## wurtzite Al0.75Sc0.25N with Zr on 6.25% of the cation sites and compensating vacancies on 2.08% of the cation sites, (0001) film at 0% biaxial strain, one quasi-random Al32Sc12Zr3N48 cell
DFT (PBEsol) results
remark: not checked against measurements
longitudinal bulk acoustic wave velocity along the c axis, open circuit: 8.42 km/s

## wurtzite-type GaN with zinc substituted on 16.7% and hafnium on 16.7% of the cation sites, (0001) epitaxial film, +2% biaxial strain, alloy modeled by one Ga32Zn8Hf8N48 SQS
r2SCAN meta-GGA results
remark: not checked against measurements
longitudinal bulk acoustic wave velocity along the c axis, open circuit: 6.25 km/s

## wurtzite-type ZnO, (0001) layer biaxially strained by 0%
DFT-LDA results
remark: not checked against measurements
longitudinal bulk acoustic wave velocity along the c axis, open circuit: 6.58 km/s

## wurtzite AlN with Sc on 25% of the cation sites, with the dopants filling adjacent basal planes in turn, stress-free, Al36Sc12N48 cell
r²SCAN+rVV10 results
longitudinal bulk acoustic wave velocity along the c axis, open circuit: 9.99 km/s

## wurtzite Al0.75Sc0.25N alloyed with Y at 16.7% of the cation sites, zero external stress, random alloy modelled by one Al28Sc12Y8N48 SQS
DFT (PBEsol) results
longitudinal bulk acoustic wave velocity along the c axis, open circuit: 7.75 km/s

## wurtzite Al0.83Sc0.17N alloyed with Gd at 8.33% of the cation sites, zero external stress, random alloy modelled by one Al36Sc8Gd4N48 SQS
r2SCAN meta-GGA results
longitudinal bulk acoustic wave velocity along the c axis, open circuit: 8.62 km/s

## wurtzite GaN alloyed with In at 8.33% of the cation sites, (0001) epitaxial film, -3% biaxial strain, alloy modeled by one Ga44In4N48 SQS
DFT-LDA results
remark: not checked against measurements
longitudinal bulk acoustic wave velocity along the c axis, open circuit: 8.29 km/s

## wurtzite GaN with Ca on 25% of the cation sites and Sn on 25% of the cation sites, stress-free, one quasi-random Ga24Ca12Sn12N48 cell
r2SCAN meta-GGA results
remark: not checked against measurements; the gap is narrow, which makes responses unsure
longitudinal bulk acoustic wave velocity along the c axis, open circuit: 6.48 km/s

## wurtzite-type GaN with magnesium substituted on 33.3% and niobium on 16.7% of the cation sites, zero external stress, random alloy modelled by one Ga24Mg16Nb8N48 SQS
r2SCAN meta-GGA results
remark: not checked against measurements
longitudinal bulk acoustic wave velocity along the c axis, open circuit: 6.79 km/s

## wurtzite-type Al0.75Sc0.25N with magnesium substituted on 4.17% and zirconium on 4.17% of the cation sites, zero external stress, random alloy modelled by one Al32Sc12Zr2Mg2N48 SQS
HSE06 hybrid DFT results
longitudinal bulk acoustic wave velocity along the c axis, open circuit: 8.89 km/s

## wurtzite-type GaN with lithium substituted on 12.5% and hafnium on 25% of the cation sites, zero external stress, random alloy modelled by one Ga30Hf12Li6N48 SQS
r²SCAN+rVV10 results
remark: not checked against measurements
longitudinal bulk acoustic wave velocity along the c axis, open circuit: 5.54 km/s

## Ca-doped wurtzite Al0.67Sc0.33N with 12.5% cation substitution and compensating N vacancies on 4.17% of N sites, zero external stress, random alloy modelled by one Al26Sc16Ca6N46 SQS
HSE06 hybrid DFT results
remark: linear only in small strains
longitudinal bulk acoustic wave velocity along the c axis, open circuit: 8.01 km/s